| compound | space group | case | functional | remark | result | experiment |
|---|---|---|---|---|---|---|
| Sc₂InO | R3̄m, #166 | - | SevenNet-0 (machine-learned potential) | doubtful: it relaxed to a cell whose proportions differ from the given one's by over 8% | shear modulus (Hill average) 26.94 GPa; Young's modulus (Hill average) 74.56 GPa; elastic constant C11 137.3 GPa; elastic constant C12 92.71 GPa; elastic constant C13 92.84 GPa; elastic constant C33 129.1 GPa | - |
| InB₅P₃Sb₃ | P3m1, #156 | - | MACE-MPA-0 (machine-learned potential) | - | formation energy 0.13 eV per atom | - |
| ZnMg | R3̄m, #166 | - | MACE-MPA-0 (machine-learned potential) | without LO-TO splitting | highest zone-center phonon frequency 213 cm⁻¹ | - |
| Fe2P-type CoNiP | - | - | OFR2 | doubtful: it includes the strain energy of another functional's geometry | formation energy -0.48 eV per atom | - |
| chlorine | Cmce, #64 | - | HISS | - | computed band gap 5.18 eV | - |
| SnPbS₂ | R3̄m, #166 | - | DFT (r2SCAN) | doubtful: the gap is so narrow that the bands may be crossed or inverted | computed band gap 0.08 eV | SnPbS2 (Pnma): optical gap 1.05 eV |
| magnesium germanium nitride | I4̄2d, #122 | - | WC | - | hole mass (harmonic mean over directions) 0.506 m_e | - |
| Mg₄TeSe₃ | Pm3̄m, #221 | ε_biax = +2% in the (111) plane | TASK | - | computed smallest direct gap 3.143 eV | - |
| KPH₂ | Imm2, #44 | - | DFT (r2SCAN) | - | mean electron effective mass 0.63 electron masses | - |
| V₂MoZn | P4/nmm, #129 | - | MACE-MPA-0 (machine-learned potential) | - | shear modulus (Hill average) 45.84 GPa; Young's modulus (Hill average) 126.4 GPa; elastic constant C11 274.0 GPa; elastic constant C12 122.2 GPa; elastic constant C13 132.3 GPa; elastic constant C33 243.8 GPa | - |
| KScGeBr₃Cl₃ | P1, #1 | - | DFT-PBEsol | - | bulk modulus 15 GPa | - |
| Ca₂La₄PdPt₅ | I4/mmm, #139 | - | DFT-PBEsol | - | longitudinal speed of sound in a polycrystal 3.315 km/s; transverse speed of sound in a polycrystal 1.577 km/s; elastic Debye temperature 186.8 K | - |